crystal & symmetry & theory & result \\
\hline
C$_{20}$H$_{16}$CoN$_{6}$O$_{10}$ & P$\bar{1}$ & r2SCAN+rVV10 & occupation n_2p per N atom 3.4; occupied N 2p band center relative to the valence band maximum -5.55 eV; occupation n_1s per H atom 0.5; occupied H 1s band center relative to the valence band maximum -7.57 eV \\
C15H10BBrF2N2 & P-1 & r2SCAN+rVV10 & occupation n_2p per N atom 3.5; occupied N 2p band center relative to the valence band maximum -5.57 eV; occupation n_4p per Br atom 5.0; occupied Br 4p band center relative to the valence band maximum -2.65 eV; occupation n_2p per F atom 5.5; occupied F 2p band center relative to the valence band maximum -4.76 eV \\
NbRhIrGa & I$\bar{4}$m2 & DFT (r2SCAN) & occupation n_4s per Ga atom 1.1; occupied Ga 4s band centre relative to E$_{F}$ -8.00 eV; occupation n_4p per Ga atom 2.3; occupied Ga 4p band centre relative to E$_{F}$ -4.28 eV \\
Tb$_{2}$Ni$_{3}$B$_{6}$ & Cmmm & DFT (r2SCAN) & occupation n_5d per Tb atom 2.1; occupied Tb 5d band centre relative to E$_{F}$ -3.74 eV; occupation n_3d per Ni atom 8.7; occupied Ni 3d band centre relative to E$_{F}$ -2.59 eV; occupation n_2p per B atom 2.6; occupied B 2p band centre relative to E$_{F}$ -4.18 eV \\
ScHfSn$_{4}$ & Amm2 & DFT (r2SCAN) & occupation n_5p per Sn atom 2.7; occupied Sn 5p band centre relative to E$_{F}$ -3.32 eV \\
Sr$_{3}$Ag$_{9}$In$_{2}$ & Immm & DFT (r2SCAN) & occupation n_4d per Ag atom 9.9; occupied Ag 4d band centre relative to E$_{F}$ -4.89 eV; occupation n_5s per In atom 1.6; occupied In 5s band centre relative to E$_{F}$ -5.44 eV; occupation n_5p per In atom 2.7; occupied In 5p band centre relative to E$_{F}$ -2.52 eV \\
C12H10CuN2O8 & P-1 & r2SCAN+rVV10 & occupation n_2p per C atom 2.4; occupied C 2p band center relative to the valence band maximum -5.65 eV; occupation n_2p per O atom 4.8; occupied O 2p band center relative to the valence band maximum -4.58 eV \\
Mg$_{3}$Rh$_{2}$Cu & P4/mmm & DFT (r2SCAN) & occupation n_4d per Rh atom 8.9; occupied Rh 4d band centre relative to E$_{F}$ -1.91 eV; occupation n_3d per Cu atom 9.8; occupied Cu 3d band centre relative to E$_{F}$ -3.17 eV \\
Ba$_{6}$S$_{5}$F & C2/m & r2SCAN+rVV10 & occupation n_5p per Ba atom 6.0; occupied Ba 5p band centre relative to E$_{F}$ -14.51 eV; occupation n_3p per S atom 5.3; occupied S 3p band centre relative to E$_{F}$ -3.78 eV; occupation n_2p per F atom 5.8; occupied F 2p band centre relative to E$_{F}$ -6.81 eV \\
La$_{6}$In$_{5}$Sb & Immm & DFT (r2SCAN) & occupation n_5p per In atom 1.9; occupied In 5p band centre relative to E$_{F}$ -1.54 eV; occupation n_5s per Sb atom 1.5; occupied Sb 5s band centre relative to E$_{F}$ -9.46 eV; occupation n_5p per Sb atom 3.5; occupied Sb 5p band centre relative to E$_{F}$ -2.70 eV \\
CuSb(PO$_{4}$)$_{2}$ & P2$_{1}$/m & DFT (r2SCAN) & occupation n_3d per Cu atom 9.2; occupied Cu 3d band center relative to the valence band maximum -2.85 eV; occupation n_5s per Sb atom 1.3; occupied Sb 5s band center relative to the valence band maximum -7.95 eV; occupation n_5p per Sb atom 1.2; occupied Sb 5p band center relative to the valence band maximum -7.15 eV \\
Y$_{6}$PtSb$_{2}$ & P$\bar{6}$2m & r2SCAN+rVV10 & occupation n_4d per Y atom 2.1; occupied Y 4d band centre relative to E$_{F}$ -1.96 eV; occupation n_5d per Pt atom 8.9; occupied Pt 5d band centre relative to E$_{F}$ -3.66 eV; occupation n_5s per Sb atom 1.5; occupied Sb 5s band centre relative to E$_{F}$ -9.93 eV \\
LaZn$_{2}$Ga$_{5}$ & Immm & DFT (r2SCAN) & occupation n_4s per Ga atom 1.2; occupied Ga 4s band centre relative to E$_{F}$ -6.45 eV; occupation n_4p per Ga atom 2.3; occupied Ga 4p band centre relative to E$_{F}$ -4.03 eV \\
W2BeB & Amm2 & DFT (r2SCAN) & occupation n_5d per W atom 4.9; occupied W 5d band centre relative to E$_{F}$ -3.79 eV; occupation n_2p per B atom 2.6; occupied B 2p band centre relative to E$_{F}$ -5.04 eV \\
Rb3PaGe2O8 & P-3m1 & DFT (r2SCAN) & occupation n_4p per Rb atom 6.0; occupied Rb 4p band center relative to the valence band maximum -9.47 eV; occupation n_6d per Pa atom 1.7; occupied Pa 6d band center relative to the valence band maximum -3.59 eV; occupation n_5f per Pa atom 1.5; occupied Pa 5f band center relative to the valence band maximum -2.55 eV \\
La$_{2}$Cu$_{4}$Sn$_{3}$Ge & P$\bar{4}$m2 & DFT (r2SCAN) & occupation n_4p per Ge atom 2.9; occupied Ge 4p band centre relative to E$_{F}$ -3.06 eV \\
Nb$_{2}$VPt & P4$_{2}$/mmc & DFT (r2SCAN) & occupation n_4d per Nb atom 4.3; occupied Nb 4d band centre relative to E$_{F}$ -2.47 eV; occupation n_3d per V atom 3.8; occupied V 3d band centre relative to E$_{F}$ -1.46 eV; occupation n_5d per Pt atom 8.7; occupied Pt 5d band centre relative to E$_{F}$ -4.40 eV \\
K$_{2}$GeS$_{6}$O$_{21}$ & P$\bar{3}$ & DFT (r2SCAN) & occupation n_3p per S atom 1.4; occupied S 3p band center relative to the valence band maximum -6.40 eV; occupation n_2p per O atom 4.8; occupied O 2p band center relative to the valence band maximum -2.91 eV \\
Sr$_{2}$BiAmO$_{6}$ & P2$_{1}$/c & DFT (r2SCAN) & occupation n_6s per Bi atom 1.7; occupied Bi 6s band center relative to the valence band maximum -8.46 eV; occupation n_6p per Bi atom 1.3; occupied Bi 6p band center relative to the valence band maximum -4.31 eV; occupation n_6d per Am atom 1.5; occupied Am 6d band center relative to the valence band maximum -3.53 eV \\
Sr$_{2}$La$_{4}$As$_{3}$O$_{2}$ & I4/mmm & r2SCAN+rVV10 & occupation n_5d per La atom 1.9; occupied La 5d band centre relative to E$_{F}$ -2.90 eV; occupation n_4f per La atom 0.2; occupied La 4f band centre relative to E$_{F}$ -2.94 eV; occupation n_4s per As atom 1.6; occupied As 4s band centre relative to E$_{F}$ -10.65 eV \\
Ag$_{2}$Ga$_{2}$Sn & P4/mbm & DFT (r2SCAN) & occupation n_5s per Sn atom 1.6; occupied Sn 5s band centre relative to E$_{F}$ -6.55 eV; occupation n_5p per Sn atom 2.3; occupied Sn 5p band centre relative to E$_{F}$ -3.43 eV \\
LaCo$_{6}$Sn$_{4}$ & P$\bar{6}$m2 & DFT (r2SCAN) & occupation n_5s per Sn atom 1.4; occupied Sn 5s band centre relative to E$_{F}$ -7.93 eV; occupation n_5p per Sn atom 3.0; occupied Sn 5p band centre relative to E$_{F}$ -3.29 eV \\
ordered SrMg$_{2.5}$Zn$_{2.5}$ & Pmmm & DFT (r2SCAN) & occupation n_3d per Zn atom 10; occupied Zn 3d band centre relative to E$_{F}$ -7.27 eV \\
Ta2NbC3 & Immm & DFT (r2SCAN) & occupation n_5d per Ta atom 3.7; occupation n_4d per Nb atom 3.9; occupation n_2p per C atom 3.4; occupied C 2p band centre relative to E$_{F}$ -4.85 eV \\
Remeika phase Y$_{3}$Co$_{4}$Ge$_{13}$ & - & DFT (r2SCAN) & occupation n_4d per Y atom 2.2; occupied Y 4d band centre relative to E$_{F}$ -3.63 eV; occupation n_3d per Co atom 8.0; occupied Co 3d band centre relative to E$_{F}$ -2.14 eV; occupation n_4s per Ge atom 1.5; occupied Ge 4s band centre relative to E$_{F}$ -8.49 eV \\
CH$_{6}$ClNO & Pbcm & r2SCAN+rVV10 & occupation n_2p per N atom 3.4; occupied N 2p band center relative to the valence band maximum -7.73 eV; occupation n_3p per Cl atom 5.7; occupied Cl 3p band center relative to the valence band maximum -0.63 eV \\
C$_{16}$H$_{15}$N$_{5}$O & P$\bar{1}$ & r2SCAN+rVV10 & occupation n_2p per C atom 2.8; occupied C 2p band center relative to the valence band maximum -5.41 eV; occupation n_1s per H atom 0.7; occupied H 1s band center relative to the valence band maximum -6.16 eV; occupation n_2p per O atom 4.7; occupied O 2p band center relative to the valence band maximum -3.66 eV \\
Rh3Ir7 & C2/m & DFT (r2SCAN) & occupation n_4d per Rh atom 8.1; occupied Rh 4d band centre relative to E$_{F}$ -3.49 eV; occupation n_5d per Ir atom 7.8; occupied Ir 5d band centre relative to E$_{F}$ -3.85 eV \\
VNi$_{5}$Rh$_{6}$ & Immm & DFT (r2SCAN) & occupation n_3d per V atom 3.8; occupied V 3d band centre relative to E$_{F}$ -2.50 eV; occupation n_3d per Ni atom 8.7; occupied Ni 3d band centre relative to E$_{F}$ -2.18 eV; occupation n_4d per Rh atom 8.3; occupied Rh 4d band centre relative to E$_{F}$ -3.01 eV \\
C$_{10}$H$_{18}$Al$_{2}$N$_{2}$O$_{12}$ & C2 & r2SCAN+rVV10 & occupation n_2p per N atom 3.5; occupied N 2p band center relative to the valence band maximum -4.15 eV; occupation n_1s per H atom 0.6; occupied H 1s band center relative to the valence band maximum -5.23 eV; occupation n_3p per Al atom 0.8; occupied Al 3p band center relative to the valence band maximum -4.82 eV \\
In$_{2}$(BF$_{4}$)F & Cm & r2SCAN+rVV10 & occupation n_2p per F atom 5.5; occupied F 2p band center relative to the valence band maximum -6.25 eV \\
F$_{2}$MnO$_{3}$W & Cmcm & r2SCAN+U & occupation n_3d per Mn atom 5.1; occupied Mn 3d band center relative to the valence band maximum -2.06 eV; occupation n_5d per W atom 3.0; occupied W 5d band center relative to the valence band maximum -5.24 eV; occupation n_2p per O atom 4.8; occupied O 2p band center relative to the valence band maximum -3.58 eV \\